Computed values

compound  space group  functional  remark  density of states within about 0.2 eV of the Fermi level [states/eV per atom]
Y2NiAl4Si2  I4/mmm, tetragonal  LDA  doubtful  0.366